Calculated properties

WV2Ru5 (Fmm2); DFT (LDA); DOS within ~0.2 eV of EF: 0.984 states/eV per atom
Mg4RhAg (P4/mmm), at 1.5 GPa; MS-B86bl; DOS within ~0.2 eV of EF: 0.275 states/eV per atom
HfNb₂VC₄ (P4/mmm, no. 123); r2SCAN+SOC; DOS within ~0.2 eV of EF: 0.419 states/eV per atom
Sc₃MgO (Pm-3m, no. 221), at the lattice parameters of Sc₃ZnO; r2SCAN+rVV10; DOS within ~0.2 eV of EF: 0.448 states/eV per atom; direction-averaged Drude plasma frequency: 3.081 eV; directionally averaged resistivity–mean free path product: 19.09 10⁻¹⁶ Ω m²
Ba₂CoIn (R3m, no. 160); PBEsol+SOC; DOS within ~0.2 eV of EF: 1.259 states/eV per atom
Sr₂Fe₂OS₂H₂ (I4/mmm, no. 139), at the lattice parameters of Sr₂Fe₂OS₂F₂; DFT-PBEsol; DOS within ~0.2 eV of EF: 0.534 states/eV per atom; spin polarization near EF: -28.59 %; largest on-site spin moment: 2.912 μ_B
W₃Ir (Pm-3n, no. 223); DFT-HSE06; DOS within ~0.2 eV of EF: 0.726 states/eV per atom; isotropic shear modulus μ (Hill approximation): 158.9 GPa; E_VRH: 413.4 GPa; C11: 683.8 GPa; C12: 177.3 GPa; C44: 115.2 GPa
TiZrCN (R3m, no. 160), at the lattice parameters of HfZrCN; PBEsol+SOC; DOS within ~0.2 eV of EF: 0.357 states/eV per atom; ⟨vF⟩: 5.806 10⁵ m/s
TiNbCu (P4/nmm, no. 129); DFT-r2SCAN; DOS within ~0.2 eV of EF: 0.874 states/eV per atom; direction-averaged Drude plasma frequency: 5.231 eV; free-carrier plasma energy in the ab plane: 5.847 eV; Drude plasma energy ħω_p along the c axis: 3.704 eV; directionally averaged resistivity–mean free path product: 7.850 10⁻¹⁶ Ω m²; basal-plane ρλ: 6.266 10⁻¹⁶ Ω m²
rocksalt hafnium(III) nitride, sheared by +5.4% between the [001] and [110] axes; DFT (LDA); DOS within ~0.2 eV of EF: 0.281 states/eV per atom; ⟨vF⟩: 11.25 10⁵ m/s; energy relative to the unstrained structure: 13.50 meV/atom; shear stress: 7.127 GPa
NbW3CN3 (P-6m2); WC; DOS within ~0.2 eV of EF: 0.349 states/eV per atom
LaCdGa₂Al (I-4m2, no. 119); DFT-HSE06; DOS within ~0.2 eV of EF: 0.373 states/eV per atom
ScIrGa₂ (Cmcm, no. 63), under uniaxial strain of +3% in the [010] direction; r2SCAN+D3(BJ)-ATM; DOS within ~0.2 eV of EF: 0.564 states/eV per atom; energy relative to the unstrained structure: 6.207 meV/atom; uniaxial normal stress (compression negative): 4.049 GPa
Mo₂NiGa (F-43m, no. 216), at the lattice parameters of Fe₂NiGa; HSEsol (remark: doubtful: the cells may be in different spin or electronic states, so their differences needn't come from the stated change); DOS within ~0.2 eV of EF: 0.210 states/eV per atom
MgTiCuZn (F-43m, no. 216); N12-SX; DOS within ~0.2 eV of EF: 0.399 states/eV per atom; ⟨vF⟩: 5.719 10⁵ m/s
Nb6NiGa (Pm-3); DFT-HSE06; DOS within ~0.2 eV of EF: 1.090 states/eV per atom
4H-metallic silver (P6₃/mmc, no. 194), +2% (0001) biaxial strain, out-of-plane dimension fixed; DFT (LDA); DOS within ~0.2 eV of EF: 0.273 states/eV per atom; ⟨vF⟩: 13.50 10⁵ m/s; half-trace of the in-plane stress tensor (compression negative): 5.386 GPa
WRh2 (Immm); LDA+SOC; DOS within ~0.2 eV of EF: 0.958 states/eV per atom; ⟨vF⟩: 3.933 10⁵ m/s
Ta₆PdSb (Pm-3, no. 200); rSCAN; DOS within ~0.2 eV of EF: 1.380 states/eV per atom
Ti2ZrMoN4 (P-6m2); DFT-PBEsol; DOS within ~0.2 eV of EF: 0.761 states/eV per atom; isotropic shear modulus μ (Hill approximation): 153.2 GPa; E_VRH: 390.1 GPa; C11: 465.0 GPa; C12: 176.4 GPa; C13: 177.3 GPa
LaAgPb (P6₃mc, no. 186); DFT-HSE06; DOS within ~0.2 eV of EF: 0.128 states/eV per atom
Pd₂AgCu₃ (P4/mmm, no. 123); BEEF-vdW; DOS within ~0.2 eV of EF: 0.246 states/eV per atom
HfNb2S6 (P-31m); vdW-DF-cx; DOS within ~0.2 eV of EF: 0.498 states/eV per atom
TiSnPtTe6 (P3m1); r2SCAN+D3(BJ); DOS within ~0.2 eV of EF: 0.404 states/eV per atom
IrNi₂Ge₄ (R-3m, no. 166); DFT-HSE06; DOS within ~0.2 eV of EF: 0.262 states/eV per atom
Zr₄AgGa (I422, no. 97), under uniaxial strain of -1.6% in the [100] direction; mBEEF; DOS within ~0.2 eV of EF: 1.142 states/eV per atom
Sc₂FeCuCo₄C₂ (I4/mmm, no. 139), P = 4 GPa; AM05; DOS within ~0.2 eV of EF: 0.575 states/eV per atom
InSn (I41/amd); DFT-HSE06; DOS within ~0.2 eV of EF: 0.469 states/eV per atom; ⟨vF⟩: 11.35 10⁵ m/s
CoPdSi (F-43m, no. 216), at the lattice parameters of IrPdSi; LDA (VWN); DOS within ~0.2 eV of EF: 0.751 states/eV per atom; ⟨vF⟩: 3.756 10⁵ m/s; largest on-site spin moment: 0.000 μ_B
rhodium monoboride (RhB) (Immm, no. 71); DFT-HSE06; DOS within ~0.2 eV of EF: 0.309 states/eV per atom; ⟨vF⟩: 4.479 10⁵ m/s
Fe₂Pt₂Al (C2/m, no. 12); LDA (VWN); DOS within ~0.2 eV of EF: 0.809 states/eV per atom; spin polarization near EF: -45.16 %; largest on-site spin moment: 2.514 μ_B
Cu₃AlS₄ (I-42m, no. 121), under uniaxial strain of +0.75% in the [001] direction; DFT-PBEsol; DOS within ~0.2 eV of EF: 0.662 states/eV per atom; energy relative to the unstrained structure: 0.115 meV/atom; uniaxial normal stress (compression negative): 0.365 GPa